Computed values

| Crystal | System | Functional | Remark | Desorption energy of the etch product [eV] |
|---|---|---|---|---|
| fivefold site of ScF$_{3}$(100) | reaction ScCl2* + F* → Sc vacancy + ScFCl2(g) at a top Sc atom (originally bonded to 5 F), periodic surface cell, 1.62 nm² in area | RPBE//r2SCAN+rVV10 | not checked against measurements; a state may be metastable; the vacancy's form may be peculiar to r2SCAN+rVV10 | 3.85 |
| F-terminated m-HfO$_{2}$(-111) (18.3 F nm⁻²) | reaction HfI* + 3 F* → Hf vacancy + HfF3I(g) at a top Hf atom (originally bonded to already come out onto the surface, 6.3 Å from its site, and has 6 F), with surface reconstruction, 1.31 nm² surface cell | HSE06-D3(BJ)//r2SCAN+rVV10 | not checked against measurements; the surface has many rebuilt forms, and lower ones may exist; the surface is metastable, as it has a lower form | 2.63 |
| MgCl$_{2}$(10-14) | reaction Mg(Me2amd)* + Cl* → Mg vacancy + MgCl(Me2amd)(g) (Me2amd = N,N'-dimethylacetamidinate) at a top Mg atom (originally bonded to 5 Cl), periodic surface cell, 1.56 nm² in area | RPBE//r2SCAN+rVV10 | not checked against measurements | 1.30 |
| amorphous Al2O3 with 7.2 F per nm² | reaction Al(acac)2* + F* → Al vacancy + AlF(acac)2(g) at a top Al atom (originally bonded to 2 O and 2 F), 1.11 nm² cell | RPBE//r2SCAN+rVV10 | not checked against measurements; crowded by its periodic images; one patch of a glass that a learned potential made; the surface is metastable, as it has a lower form | -0.29 |
| HfF$_{4}$(100) | reaction Hf(CH3)4* → Hf vacancy + Hf(CH3)4(g) at a top Hf atom (originally bonded to 6 F), periodic surface cell, 1.52 nm² in area | HSE06-D3(BJ)//r2SCAN+rVV10 | not checked against measurements | 2.01 |
| fluorinated bixbyite In$_{2}$O$_{3}$(111), F areal density 3.4 × 10¹⁴ cm⁻² | reaction InH2* + F* → In vacancy + InH2F(g) at a top In atom (originally bonded to 3 O and 3 F), periodic surface cell, 1.78 nm² in area | HSE06-D3(BJ)//r2SCAN+rVV10 | not checked against measurements; a state may be metastable | 3.64 |
| GaF$_{3}$(01-12) with an extra GaF$_{3}$ formula unit | reaction Ga(acac)3* → Ga(acac)3(g) at the added Ga atom (originally bonded to 6 F), periodic surface cell, 2.01 nm² in area | r2SCAN+rVV10 | not checked against measurements; a state may be metastable; crowded by its periodic images | 2.95 |
| fluorinated wz-ZnO(10-10), 11.9 F nm⁻² | reaction Zn(hfac)2* → Zn vacancy + Zn(hfac)2(g) at a top Zn atom (originally bonded to 4 F and 1 O), periodic surface cell, 1.34 nm² in area | ωB97M-V//r2SCAN+rVV10 | not checked against measurements; a structure isn't fully relaxed; the surface is metastable, as it has a lower form | 2.37 |
| HfF$_{4}$(100) with an extra HfF$_{4}$ formula unit | reaction Hf(acac)* + 3 F* → HfF3(acac)(g) at the added Hf atom (originally bonded to 6 F), periodic surface cell, 1.52 nm² in area | rev-vdW-DF2//r2SCAN+rVV10 | not checked against measurements | 2.17 |
| CuCl$_{2}$(001) | reaction Cu(CH3CN)2* + 2 Cl* → Cu vacancy + CuCl2(CH3CN)2(g) at a top Cu atom (originally bonded to 4 Cl), periodic surface cell, 1.67 nm² in area | RPBE//r2SCAN+rVV10 | not checked against measurements; a lower magnetic state may exist; a state may be metastable; its electronic state is in doubt | 0.17 |
| CoCl$_{2}$(10-14) | reaction Co(NMe3)* + 2 Cl* → Co vacancy + CoCl2(NMe3)(g) at a top Co atom (originally bonded to 5 Cl), periodic surface cell, 1.49 nm² in area | ωB97M-V//r2SCAN+rVV10 | not checked against measurements | 3.00 |
| fivefold-coordinated site on the α-AlF$_{3}$ (01-12) surface | reaction Al(SCH3)* + 2 F* → Al vacancy + AlF2(SCH3)(g) at a top Al atom (originally bonded to 5 F), periodic surface cell, 1.92 nm² in area | rev-vdW-DF2//r2SCAN+rVV10 | not checked against measurements | 4.79 |